Computed values

Calculations on the initial uptake of MoO2Cl2 after the inhibitor (dimethylamino)trimethylsilane (100 Pa; a full layer wherever it stays) on Ru(0001), with a full layer of H in fcc hollows versus amorphous HfO2 with 6.7 OH per nm² (precursor at 10 Pa) with transition-state theory on optB88-vdW//r2SCAN+rVV10 (no better than guessing on published processes) (remark: r2SCAN+rVV10 missed its lab check on sticking probabilities; first steps on ideal surfaces, not a film's selectivity; one patch of a glass that a learned potential made; the limits are for a further step that takes 1 s or no time; this approach missed its lab check on selectivity) yield a lower limit of log10 of the uptake rate on H-covered Ru over that on HfO2 (250 °C) of -14.6 and a upper limit of log10 of the uptake rate on H-covered Ru over that on HfO2 (250 °C) of -8.3.